First-principles data

formula & system & theory & remark & dissociation energy at 0 K [eV] \\
\hline
gas-phase bond cleavage in CF3CHF⁺ yielding neutral F and a rearranged isomer of CF3CH⁺ & parent molecule: 1,2,2,2-tetrafluoroethyl radical & ωB97M-V//ωB97X-D3(BJ) & not checked against measurements & 3.17 \\
gas-phase dissociation SnMe3(NC4H8)⁺ → SnMe3⁺ + NC4H8 & ligand: pyrrolidino & ωB97M-V//ωB97X-D3(BJ) & not checked against measurements & 2.23 \\
gas-phase dissociation HfEt(NMe2)3⁻ → HfEt(NMe2)2 + NMe2⁻ & - & ωB97M-V//ωB97X-D3(BJ) & not checked against measurements; the ion is at best metastable & 3.10 \\
gas-phase dissociation SnMe2Br⁺ → SnMe2⁺ + Br & - & ωB97M-V//ωB97X-D3(BJ) & not checked against measurements & 3.13 \\
gas-phase elimination of atomic oxygen from ScOCl⁺ yielding ScCl⁺ & - & ωB97M-V//ωB97X-D3(BJ) & not checked against measurements; unsure, as CCSD(T) disagrees & 3.77 \\
gas-phase dissociation ZrF4(py)⁺ (in loosely held pieces) → ZrF4⁺ + pyridine & py: pyridine & ωB97M-V//ωB97X-D3(BJ) & not checked against measurements & 4.93 \\
gas-phase dissociation CH2FCH=CH2⁻ (in loosely held pieces) → C2H3⁻ + CH2F & parent molecule: 3-fluoropropene & ωB97M-V//ωB97X-D3(BJ) & not checked against measurements; the ion is at best metastable & 3.41 \\
the gas-phase dissociation InF3(SMe2)⁻ → InF2(SMe2)⁻ + F & - & ωB97M-V//ωB97X-D3(BJ) & not checked against measurements & 3.50 \\